| Formula | Space group | Functional | ΔE<sub>f</sub> [eV atom⁻¹] |
|---|---|---|---|
| Mo<sub>6</sub>SiGe | Pm-3 | PET-OMAD-S (machine-learned potential) | -0.29 |
| Ga<sub>2</sub>InAs<sub>2</sub>Sb | I-4m2 | PBEsol | -0.19 |
| Rb<sub>4</sub>BrCl<sub>3</sub> | Pm-3m | PBEsol | -1.94 |
| RhCuAl<sub>2</sub> | Fm-3m | r2SCAN | -0.67 |
| AlB<sub>2</sub>N<sub>2</sub>P | I-4m2 | PET-MAD-S 1.6 (machine-learned potential) | -0.71 |
| In3PSb2 | Imm2 | PBE | -0.14 |
| BAl<sub>2</sub>AsSb<sub>2</sub> | I-4m2 | PET-OMAD-S+D3(BJ) (machine-learned potential) | 0.10 |
| WMoC | I-4m2 | r2SCAN | -0.06 |